First-principles data

cadmium manganese telluride Cd2Mn3Te5 [#160], (11-20) face, 9.0 Å thin film / GGA-PBE (remark: not the ground state) / ionisation energy 4.59 eV
BiSeI [Pnma], (010) surface, 6.3 Å film / HSE / ionisation energy 5.89 eV; vs experiment: BiSeI (Pnma): ionisation energy = 6.3 eV (approximate, BiOI contamination on sample surface)
rutile tin dioxide [#136], (110) face, 6.7 Å thin film / HSE06@PBE / ionisation energy 9.11 eV; vs experiment: SnO2 (P42/mnm): ionisation energy = 7.9 eV (valence band maximum relative to vacuum)
ordered Ge0.5Si0.5O2 [#65], (010) face, 15.3 Å thin film / HSE06@PBE / ionisation energy 9.03 eV